Calculated properties

With HSE06 on r2SCAN+rVV10 geometries, we obtain for polar orthorhombic (Pca21) ZrO2 with Ga on 6.25% of the cation sites and compensating vacancies on 1.56% of the O sites (in-plane cell vectors of the polar phase's (001) plane scaled by -1% biaxial strain, own orientation of lowest energy, one special quasi-random Zr30Ga2O63 cell) (remark: not checked against measurements) an offset of the highest occupied level from that of the polar Pca2_1 film, aligned at the anions of 0.00 eV and a conduction-band offset relative to the polar Pca21 film (anion-aligned) of 0.00 eV.

With r2SCAN, we obtain for an H atom (neighbours Ga at 1.68 Å (which has 3 O), Ga at 1.98 Å (3 O); nearest O at 2.64 and 2.79 Å) at an O vacancy holding one H (charge 0; as H on metal; the missing O was bonded to 1 In and 2 Ga; nearest metals Ga at 1.8 Å, Ga at 2.2 Å, In at 2.4 Å, In at 3.2 Å and In at 3.7 Å) in a-InGaZnO4 cooled at a rate of 3 × 10¹² K/s (remark: a learned potential made the glass; it may ionize in a larger cell; this form is never the stable one in HSE06) an atomic s spin population ρs in the PAW sphere of 0.002 electrons.

Calculations on bare AlN(10-10) following chlorine adsorption, 13.0 × 10¹⁴ cm⁻² Cl added (0.93 nm^2 surface supercell) with r2SCAN+rVV10 (remark: a rebuilt layer, which a real surface needn't reach) yield a vacuum level shift relative to the unmodified surface, referenced to the electrostatic potential deep in the slab of 2.45 eV.

With LAK ΔSCF on r2SCAN geometries, we obtain for an O atom (neighbours Ga at 1.80 Å (which has 4 O), Ga at 1.84 Å (3 O); 3.79 Å from the defect) at an O vacancy holding one H (charge -1; as H on metal; the missing O was bonded to 3 Ga; nearest metals Ga at 1.9 Å, Ga at 2.0 Å, Ga at 2.5 Å, Ga at 2.9 Å and Zn at 3.0 Å) in amorphous Ga-Zn oxide (Ga:Zn = 5:1) (remark: not checked against measurements; a learned potential made the glass; metals trap two of the electrons; includes a lasting rearrangement of the glass; without the cell's charged background, about 0.2 eV higher per unit of positive charge) an oxygen 1s core-level binding energy minus its mean value in the film without defects of -1.59 eV.

Calculations on a single Ti atom adsorbed on Ir(110) with r2SCAN+rVV10 (remark: this method missed its lab check on metal adatoms; the program warned about an electronic state; the slab's magnetism may be an artefact) yield an energy change on adsorbing an isolated atom on the surface (negative if bound) of -7.069 eV.

With r2SCAN+rVV10, we obtain for a Ta atom (bonded to 5 Cl, and to 3 W of the surface) of intact adsorbed TaCl5 on W(110) (clean surface) (coverage = 0.88/nm2) (remark: partly dissociated, with a bond stretched by over 18%; at best metastable, as a reacted form is lower) a length of the shortest tantalum–chlorine bond of 2.33 Å, a maximum bond distance r_max(Ta–Cl) of 2.81 Å, a shortest Ta–W bond length to the surface of 2.58 Å, a longest Ta–W bond length to the surface of 3.20 Å and a z − z(top heavy atom of the adsorbate-free surface) of 2.4 Å.

Calculations on the reaction AlH(EtCp)* → Al(EtCp)* + H* on Al-terminated NiAl(100) with optB88-vdW//rev-vdW-DF2 (remark: the same calculation in rev-vdW-DF2 missed its lab check; an adsorbate's ring lies on the surface, and has nearly left its metal) yield a forward activation barrier from the adsorbed reactant of 0.67 eV.

With PBEsol, we obtain for a Mg adatom on bare TiN(100) (unreacted adsorbed state) (remark: the same calculation in r2SCAN+rVV10 missed its lab check) a binding energy relative to the free atom (positive = bound) of 0.72 eV.

With r2SCAN+rVV10, we obtain for a w-AlN(0001) capacitor (Nb(111) electrodes, shorted, V = 0) (8 cation planes thick, bcc Nb strained to fit the film, abrupt single-domain model, planes counted from the interface that the polarization points away from) (remark: not checked against measurements; an electrode reconstructed) an out-of-plane polar displacement of cations relative to anions in cation layer 7 of 0.59 Å and an out-of-plane polar displacement of cations relative to anions in cation layer 8 of 0.63 Å.

With HSE06 on r2SCAN geometries, we obtain for a Zn atom (bonded to 4 O; to 3 O without the defect; 4.00 Å from the defect) at an O vacancy (charge +2; the missing O was bonded to 2 In and 2 Zn; nearest metals In at 2.4 Å, Zn at 2.5 Å, Zn at 2.7 Å, In at 2.8 Å and Zn at 2.9 Å) in amorphous In-Zn mixed oxide with a molar In-to-Zn ratio of 1:2 (remark: such values missed their lab check; a learned potential made the glass; includes a lasting rearrangement of the glass; the sign means little, as η is near 1) a ⁶⁷Zn C_Q of 25.7 MHz.

Calculations on an ordered monolayer of the aminosilane C14H16F17NSi (O-H* + R-SiMe2(NMe2) → O-SiMe2R* + HNMe2, R = 1H,1H,2H,2H-perfluorodecyl) on 4H-SiC(0001), with one OH on each top Si atom with BEEF-vdW on rev-vdW-DF2 geometries (remark: not checked against measurements; on the hexagonally stacked one of this polytype's two terraces; a small difference, which magnifies errors; at one density or more, the reference surface relaxed to a lower form) yield an energy change per molecule added on taking the packing density from 2.04 to 2.44 per nm² (negative if energy is released) of 0.5 eV and an energy change per molecule added on taking the packing density from 2.44 to 3.05 per nm² (negative if energy is released) of -0.6 eV.

With r2SCAN, we obtain for an In atom (bonded to 5 O; to 6 O without the defect; 2.94 Å from the defect) at an O vacancy holding one H (charge -1; as H on metal; the missing O was bonded to 2 In and 2 Ga; nearest metals Ga at 1.6 Å, Ga at 1.7 Å, In at 2.5 Å, In at 2.9 Å and In at 3.5 Å) in In-Ga-Zn oxide (amorphous, 3:2:1 metal atomic ratio) (remark: such values missed their lab check, which had only other elements; a learned potential made the glass; metals trap two of the electrons, and in HSE06 such forms are almost never as stable as charge +1; includes a lasting rearrangement of the glass; the sign means little, as η is near 1) a QCC C_Q for In-115 of -217 MHz and an EFG asymmetry parameter η of 0.97.

With r2SCAN, we obtain for an O vacancy with added H near the interface of orthorhombic Hf0.5Zr0.5O2(100) on amorphous SiO2 (3.0 Å into the orthorhombic Hf0.5Zr0.5O2 from interface 1) (remark: one site in one model; a nearby site is lower; a lower state of another sort isn't counted; the passivant doesn't stay bonded at the defect; not checked against measurements) a binding energy with respect to atomic H (positive = exothermic binding), q = +2 → +2 of 0.98 eV.

With PBEsol at r2SCAN's lattice, we obtain for Al_{Mg}-B_{Mg} in periclase (MgO) (charge +1, Cs symmetry, local vibrational mode: the 2nd highest of 3) (remark: its lab check passed, but had no case like this) a harm. freq. of 799 1/cm.

Calculations on Mg_{Ga}-Zn_{Ga} in wurtzite GaN in P63mc, No. 186 (charge 0, spin 1, about Cs symmetry, nucleus: Ga with 4 N at 1.91 to 1.96 Å, 3.88 Å from the atom with the most spin, mean of 2 alike) with HSE06 (remark: probably depends on the cell's size) yield a ⁶⁹Ga quadrupole coupling constant of -10.9 MHz, an EFG asymmetry parameter η of 0.20, a local spin population from Voronoi analysis of -0.001 electrons, a s contribution to the site's PAW-sphere spin magnetisation of -0.002 electrons and a d-projected spin magnetization within the atom's PAW sphere of 0.004 electrons.

With r2SCAN+rVV10, we obtain for a free-standing (011) slab of polar orthorhombic (Pca21) HfO2 with 8 cation layers (polar axis: c, cell: 1x2 (74 Å²), adsorbates: OH⁻ (positive face) and H⁺ (negative face), pairs per cell: 3) (remark: not checked against measurements; includes the effect of the field from its faces' net charge; it may have no barrier to the lower form; only metastable) a relative energy (vs. this slab's lowest-energy structure found) of 17 meV per cation.

Calculations on the etch step (*Ge)3Ge(NH2) + H2O(g) → (*Ge)2Ge(NH2)(OH) + *GeH (H2O breaking the Ge-Ge back bond) on H/Ge(111) at a coverage of one H on every top-layer Ge atom (supercell cross-section 1.25 nm²) with transition-state theory on HSE06-D3(BJ)//r2SCAN+rVV10 with a ωB97M-V cluster correction (remark: r2SCAN+rVV10 missed its lab check on barriers) yield a decadic logarithm of the barrier-crossing frequency per vacant site in s⁻¹ from the gas at 1 Torr and 25 °C of -30.6, a decadic logarithm of the barrier-crossing frequency per vacant site in s⁻¹ from the gas at 1 Torr and 250 °C of -16.7, a decadic logarithm of the barrier-crossing frequency per vacant site in s⁻¹ from the gas at 1 Torr and 600 °C of -9.2, a log10 of the forward rate constant (s⁻¹) at 25 °C, starting from the adsorbed reactant of -26.2, a log10 of the forward rate constant (s⁻¹) at 250 °C, starting from the adsorbed reactant of -10.6 and a log10 of the forward rate constant (s⁻¹) at 600 °C, starting from the adsorbed reactant of -2.2.

With r2SCAN, we obtain for an In atom (bonded to 6 O; 3.92 Å from the defect) at an O vacancy holding one H (charge +1; as H on metal; the missing O was bonded to 2 In and 2 Zn; nearest metals Zn at 1.9 Å, In at 2.2 Å, In at 2.3 Å, Zn at 2.7 Å and In at 3.8 Å) in amorphous In-Zn mixed oxide with a molar In-to-Zn ratio of 5:1 (remark: not checked against measurements; a learned potential made the glass; without the cell's charged background, about 0.2 eV higher per unit of positive charge; with the core hole its sign may differ) an In 1s BE shift (initial state only) vs. mean In BE of the defect-free film of 0.10 eV and a ΔEB(In 1s, initial state) with respect to the same site in the defect-free cell of 0.03 eV.

Calculations on the etch step (*O)2SiF2 + COF2(g) → (*O)SiF3 + *OCOF (COF2 breaking the Si-O back bond; once the site has reacted with 1 HF) on non-crystalline SiO2 bearing 4.1 fluorine atoms per nm² (at the Si atom initially bonded to two F (1.56, 1.57 Å) and two O (1.60, 1.60 Å), 1.60 Å bond cleaved, 1.45 nm² surface cell) with HSE06-D3(BJ)//r2SCAN+rVV10 with a ωB97M-V cluster correction (remark: not checked against measurements; one patch of a glass that a learned potential made; one site of one small amorphous model; the surface is metastable, as it has a lower form) yield an adsorption energy ΔE_ads of the unreacted species (more negative = more strongly bound) of -0.36 eV and an E(product) − E(separated reactants) of -0.54 eV.

With r2SCAN+rVV10, we obtain for C on N's site beside a vacancy of N in free-standing monolayer h-BN (remark: not checked against measurements) a formation energy when neutral (from graphite and N2 gas) of 10.21 eV.

With ωB97M-V//ωB97X-D3(BJ), we obtain for the gas-phase protolysis RhCl3 + (CH3)3CNH2 → Rh((CH3)3CNH)Cl2 + HCl (remark: this method missed its lab check on transition metals' reaction enthalpies; a ground state's spin is unsure) a ΔH_rxn at 298 K of -24.1 kJ mol⁻¹, a ΔrG(100 °C, 1 bar) of -20.9 kJ mol⁻¹, a ΔrG(200 °C, 1 bar) of -19.7 kJ mol⁻¹, a ΔrG(300 °C, 1 bar) of -18.6 kJ mol⁻¹ and a ΔrG(400 °C, 1 bar) of -17.6 kJ mol⁻¹.

Calculations on a Ga atom (with a share of the trapped electrons; neighbours O at 1.86, 1.93 and 2.01 Å; nearest metal Ga at 2.59 Å; 2.78 Å from the defect) at interstitial H (charge -1; as a hydroxyl; nearest metals Ga at 2.5 Å, In at 2.7 Å, Ga at 2.8 Å, Ga at 3.0 Å and In at 3.1 Å) in amorphous In-Ga mixed oxide with a molar In-to-Ga ratio of 1:2 with r2SCAN (remark: a learned potential made the glass; metals trap two of the electrons, and in HSE06 such forms are almost never as stable as charge +1) yield a gain ΔNs in sphere-integrated s-state occupation, referenced to the same atom in the defect-free system of 0.15.

Calculations on [Ce(C2H7O7P2)(H2O)7]³⁺(aq) (tricapped trigonal prismatic, singlet, ligand bound by 2 phosphoryl O, protonated at alcohol O and phosphoryl O ×3; ligand, in any protonation state: 1-hydroxyethane-1,1-diphosphonate) with B3LYP-D4/C-PCM with no outer waters yield a minimum Ce–O(phosphoryl) bond distance of 2.228 Å, a longest Ce–O(phosphoryl) bond length of 2.350 Å, a d_min(Ce–OH2) of 2.453 Å and a largest Ce–Ow bond distance of 2.525 Å.

Calculations on CH2C(O)CHC(CH)O* on Al/Ru-terminated RuAl(110) with optB88-vdW//rev-vdW-DF2 (remark: the same calculation in rev-vdW-DF2 missed its lab check) yield a formation energy (gas-phase references: CH4, H2O, H2) of 4.74 eV.